Calculations on orthorhombic Ag3Ca4Li [Pmm2] with DFT (PBEsol) yield a magnetic moment per atom of 0.00 μ_B/atom.
With DFT (r2SCAN), we obtain for orthorhombic Hf2UN4 [Cmcm] a magnetic moment per atom of 0.00 μ_B/atom.
Calculations on monoclinic zirconium triselenide (ZrSe3) [P2_1/m] with vdW-DF-cx yield a magnetic moment per atom of 0.00 μ_B/atom.
With DFT (r2SCAN), we obtain for orthorhombic Ga4Ce [Imma] a magnetic moment per atom of 0.00 μ_B/atom.
Calculations on Sc3ZrO6 [Ia-3] with r2SCAN+rVV10 yield a magnetic moment per atom of 0.00 μ_B/atom.
With r2SCAN+rVV10, we obtain for orthorhombic dicalcium ruthenate (Ca2RuO4) [Pbca] (remark: the magnetic order is undecided) a magnetic moment per atom of 0.29 μ_B/atom.
With r2SCAN+rVV10, we obtain for 3C-silicon carbide [F-43m] a magnetic moment per atom of 0.00 μ_B/atom.
With DFT (r2SCAN), we obtain for cubic Ta3TiN4 [Pm-3m] a magnetic moment per atom of 0.00 μ_B/atom.
With HSE06+D3, we obtain for rhombohedral Ge3As2Se6 [R-3m] a magnetic moment per atom of 0.00 μ_B/atom.
With DFT (r2SCAN), we obtain for double perovskite MoMnBa2O6 [Fm-3m] a magnetic moment per atom of 0.00 μ_B/atom.
Calculations on rhombohedral arsenic triselenide (As2Se3) [R-3m] with HSE06+D3 yield a magnetic moment per atom of 0.00 μ_B/atom.
Calculations on triclinic ordered GaTe0.5S2.5 [P1] with r2SCAN+rVV10 yield a magnetic moment per atom of 0.00 μ_B/atom.
Calculations on rhombohedral BiRbTe2 [R-3m] with r2SCANh yield a magnetic moment per atom of 0.00 μ_B/atom.
With DFT (r2SCAN), we obtain for Tc2FeSi [Pmn21] (remark: the magnetic order is undecided) a magnetic moment per atom of 0.00 μ_B/atom.
Calculations on rhombohedral Sn15AuTe16 [R3m] with r2SCAN+rVV10 yield a magnetic moment per atom of 0.00 μ_B/atom.
With DFT (r2SCAN), we obtain for tetragonal Ni9Hf2Mg [P4/mmm] (remark: the magnetic order is undecided) a magnetic moment per atom of 0.11 μ_B/atom.
Calculations on rhombohedral Y3Te2 [R-3m] with DFT (r2SCAN) yield a magnetic moment per atom of 0.14 μ_B/atom.
With r2SCANh, we obtain for monoclinic Cu7AgGe8O8N8 [Cm] a magnetic moment per atom of 0.00 μ_B/atom.
Calculations on BaTe2 [I4/mcm] with r2SCAN+rVV10 yield a magnetic moment per atom of 0.00 μ_B/atom.
Calculations on tetragonal Au8Pd4Sr [I4/mmm] with DFT (r2SCAN) yield a magnetic moment per atom of 0.00 μ_B/atom.
Calculations on triclinic Ni4Bi3LaO12 [P1] with r2SCAN+U+rVV10 yield a magnetic moment per atom of 0.00 μ_B/atom.
With DFT (r2SCAN), we obtain for tetragonal Pd3Ca2Sb4 [I4/mmm] a magnetic moment per atom of 0.00 μ_B/atom.
Calculations on rhombohedral CoMn3Si4 [R3] with r2SCAN+rVV10 yield a magnetic moment per atom of 0.78 μ_B/atom.
With DFT (r2SCAN), we obtain for Y2MoO3(SeO3)3 [P-1] a magnetic moment per atom of 0.00 μ_B/atom.
With hybrid DFT (HSE06), we obtain for tetragonal Hg2GeS4 [I-42m] a magnetic moment per atom of 0.00 μ_B/atom.
With DFT (r2SCAN), we obtain for rhombohedral lead zirconate [R3m] a magnetic moment per atom of 0.00 μ_B/atom.
Calculations on orthorhombic Y4GeTe3 [Cmmm] with r2SCAN+rVV10 yield a magnetic moment per atom of 0.00 μ_B/atom.
With r2SCAN+rVV10, we obtain for tetragonal Bi2YO4I [P4/mmm] a magnetic moment per atom of 0.00 μ_B/atom.
Calculations on hexagonal Ag3Pd2Y3 [P-62m] with r2SCAN+rVV10 yield a magnetic moment per atom of 0.00 μ_B/atom.
With DFT (r2SCAN), we obtain for Ba2Sr5Ca5 [C2/m] a magnetic moment per atom of 0.00 μ_B/atom.
With DFT (r2SCAN), we obtain for rhombohedral Al5Ag2 [R-3m] a magnetic moment per atom of 0.00 μ_B/atom.
With DFT (r2SCAN), we obtain for tetragonal AlAgMg14 [P4/mmm] a magnetic moment per atom of 0.00 μ_B/atom.